Calculated properties

| Compound | Space group | Theory | Result |
|---|---|---|---|
| InTaOBr2Cl2 | C2 | r²SCAN+rVV10 | electron affinity of the monolayer 5.02 eV; vertical distance between the top and bottom atoms of a layer 3.68 Å; bulk layer spacing d 5.99 Å; nearest atom-pair distance across the interlayer gap 3.70 Å |
| SbSiSe3 | R-3 | r²SCAN+rVV10 | electron affinity of the monolayer 4.16 eV; vertical distance between the top and bottom atoms of a layer 3.69 Å; layer strain upon isolation from the bulk -0.2 %; bulk layer spacing d 6.79 Å; nearest atom-pair distance across the interlayer gap 3.81 Å |
| GaGeTe | R-3m | r²SCAN+rVV10 | electron affinity of the monolayer 3.91 eV; vertical distance between the top and bottom atoms of a layer 8.17 Å; layer strain upon isolation from the bulk 0.0 %; bulk layer spacing d 11.69 Å; nearest atom-pair distance across the interlayer gap 4.23 Å |
| SbOF3 | P2_1/c | r²SCAN+rVV10 | electron affinity of the monolayer 6.26 eV; vertical distance between the top and bottom atoms of a layer 4.36 Å; bulk layer spacing d 5.68 Å; nearest atom-pair distance across the interlayer gap 2.78 Å |
| BiBr3 | C2/m | r²SCAN+rVV10 | electron affinity of the monolayer 4.08 eV; vertical distance between the top and bottom atoms of a layer 3.33 Å; bulk layer spacing d 6.41 Å; nearest atom-pair distance across the interlayer gap 3.89 Å |
| LiTlHPO3 | C2 | r²SCAN+rVV10 | electron affinity of the monolayer 1.29 eV; vertical distance between the top and bottom atoms of a layer 5.34 Å; bulk layer spacing d 7.10 Å; nearest atom-pair distance across the interlayer gap 2.80 Å |
| BaMgBiI | R-3m | r²SCAN+rVV10 | electron affinity of the monolayer 3.77 eV; vertical distance between the top and bottom atoms of a layer 12.06 Å; layer strain upon isolation from the bulk -0.2 %; bulk layer spacing d 15.24 Å; nearest atom-pair distance across the interlayer gap 4.29 Å |
| TaO2I | Cmcm | r²SCAN+rVV10 | electron affinity of the monolayer 4.83 eV; vertical distance between the top and bottom atoms of a layer 7.32 Å; layer strain upon isolation from the bulk 0.0 %; bulk layer spacing d 10.50 Å; nearest atom-pair distance across the interlayer gap 4.17 Å |
| TlSbO2 | C2/c | r²SCAN+rVV10 | electron affinity of the monolayer 2.18 eV; vertical distance between the top and bottom atoms of a layer 3.10 Å; bulk layer spacing d 5.13 Å; nearest atom-pair distance across the interlayer gap 3.59 Å |
| GdOI | P4/nmm | r²SCAN+rVV10 | electron affinity of the monolayer 3.13 eV; vertical distance between the top and bottom atoms of a layer 6.01 Å; layer strain upon isolation from the bulk 0.0 %; bulk layer spacing d 9.19 Å; nearest atom-pair distance across the interlayer gap 4.25 Å |
| ZnTe | P-3m1 | r²SCAN+rVV10 | electron affinity of the monolayer 3.87 eV; vertical distance between the top and bottom atoms of a layer 3.73 Å; layer strain upon isolation from the bulk 0.0 %; bulk layer spacing d 7.16 Å; nearest atom-pair distance across the interlayer gap 4.22 Å |
| InAsS3 | Cmc2_1 | r²SCAN+rVV10 | electron affinity of the monolayer 4.72 eV; vertical distance between the top and bottom atoms of a layer 6.36 Å; bulk layer spacing d 9.36 Å; nearest atom-pair distance across the interlayer gap 3.63 Å |
| MoTe2 | P6_3mc | r²SCAN+rVV10 | electron affinity of the monolayer 3.90 eV; vertical distance between the top and bottom atoms of a layer 3.59 Å; layer strain upon isolation from the bulk -0.2 %; bulk layer spacing d 7.18 Å; nearest atom-pair distance across the interlayer gap 4.08 Å |
| La2GeI2 | R-3m | r²SCAN+rVV10 | electron affinity of the monolayer 4.45 eV; vertical distance between the top and bottom atoms of a layer 7.49 Å; layer strain upon isolation from the bulk 0.0 %; bulk layer spacing d 10.83 Å; nearest atom-pair distance across the interlayer gap 4.23 Å |
| PuCl2 | P-3m1 | r²SCAN+rVV10 | electron affinity of the monolayer 4.50 eV; monolayer total magnetic moment 6 μB per formula unit; vertical distance between the top and bottom atoms of a layer 3.61 Å; layer strain upon isolation from the bulk -0.5 %; bulk layer spacing d 6.48 Å; nearest atom-pair distance across the interlayer gap 3.62 Å |
| WTe2 | P-6m2 | r²SCAN+rVV10 | electron affinity of the monolayer 3.70 eV; vertical distance between the top and bottom atoms of a layer 3.60 Å; layer strain upon isolation from the bulk 0.0 %; bulk layer spacing d 7.35 Å; nearest atom-pair distance across the interlayer gap 4.06 Å |